Simulation summary

At the r2SCAN with a full core hole level, an O atom (neighbours Zn at 2.01 Å (which has 4 O), Zn at 2.10 Å (4 O), In at 2.13 Å (4 O), In at 2.28 Å (6 O); 2.85 Å from the defect) at an O vacancy (charge 0; the missing O was bonded to 1 In, 1 Ga and 2 Zn; nearest metals Ga at 1.6 Å, Zn at 1.8 Å, In at 2.2 Å, Zn at 2.6 Å and Ga at 3.5 Å) in low-density amorphous InGaZnO4 (5.53 g/cm³) (smeared by 1 eV, energy axis anchored to the peak position measured for ZnO) (remark: not checked against measurements; a learned potential made the glass) shows a cross section at the 1st of 4 maxima in the O K-edge NEXAFS spectrum of 0.82 Mb, an O K-edge XANES peak height (absolute cross section, 2nd of 4 peaks) of 1.10 Mb, an oxygen K-edge X-ray absorption cross section at peak 3 of 4 of 0.73 Mb and a photoabsorption cross-section σ at O K-edge peak 4 of 4 of 0.43 Mb.